compound  symmetry  functional  temperature coefficient of resistance (TCR) at 300 K [% per K]  volume resistivity at 77 K [micro-ohm cm]  resistivity of a 8 nm nanowire along the most favorable of the three axes at 300 K [micro-ohm cm]  current-weighted electron mean free path at 300 K [nm]  Drude relaxation time at 300 K [fs]  electronic contribution to the thermal conductivity at 300 K (Wiedemann–Franz law) [W/m·K]
GaZr3N2 (gallium zirconium nitride)  P6_3/mmc  r²SCAN  0.41  7.6  87  3.3  7.8  11
Y-Hg compound YHg3  P6_3/mmc  PBEsol + SOC  0.34  7.5  47  4.7  6.4  22
Nd-Pt-Al compound NdPtAl  Pnma  r²SCAN  0.35  12  64  4.1  7.4  12
Ba2PdPtIn4  Amm2  r²SCAN  0.34  6.6  51  7.9  11  24
ScZnGe (scandium zinc germanide)  P6_3/mmc  r²SCAN  0.37  4.6  57  13  25  23
Mg4Rh7P6 (magnesium rhodium phosphide)  Im-3m  r²SCAN  0.39  7.2  91  5.5  13  12
Hf-Ga compound Hf2Ga  I4/mcm  r²SCAN  0.35  7.0  27  3.4  7.5  20
GeSiTi  C2/c  r²SCAN  0.40  1.3  26  11  14  55
Ni2SbTe2  P6_3/mmc  PBEsol + SOC  0.35  3.8  35  8.6  16  35
W2NiB2 (tungsten nickel boride)  Immm  PBEsol + SOC  0.42  4.4  63  8.4  22  19
PtSbSe  P2_13  r²SCAN  0.35  9.1  85  5.9  8.9  15
Tm2AlSi2 (thulium aluminum silicide)  Immm  r²SCAN  0.39  2.9  24  7.4  11  30
LaPt4Ge12  Im-3  r²SCAN  0.35  17  120  2.4  3.8  7.6
Ho2NiSn6  Cmmm  r²SCAN  0.35  3.4  26  11  13  41
hexagonal B2Ta  -  r²SCAN  0.41  1.8  19  5.6  4.7  62
Sr-Rh-Zn compound Sr4RhZn3  Pmm2  r²SCAN  0.34  9.1  32  5.8  11  17
Ca-Rh-Al compound Ca2Rh2Al  Immm  r²SCAN  0.36  2.3  17  12  16  58
La-Cu-Al compound LaCuAl3  I4mm  r²SCAN  0.38  2.0  41  16  18  51
Ca2PdPt2  Immm  r²SCAN  0.35  3.4  30  17  22  43
Sc8As4S3  C2/m  r²SCAN  0.38  5.0  67  5.9  13  16
Y4ZnTe3 (yttrium zinc telluride)  Cmmm  r²SCAN  0.35  7.6  66  11  20  18
LaOs2Si2 (lanthanum osmium silicide)  I4/mmm  r²SCAN  0.37  3.0  22  9.0  15  39
Sc2MgRh3  P4/mmm  r²SCAN  0.37  0.71  14  33  40  150
Hf2Se  P63/mmc  PBEsol + SOC  0.35  11  64  5.6  16  13